Simulation summary

## Bi3S4 (R-3m, no. 166)
rVV10 results
cell volume per atom: 27.1 Å³/atom

## MgPb4Zn2Te7 (Imm2, no. 44)
DFT (PBEsol) results
cell volume per atom: 38.1 Å³/atom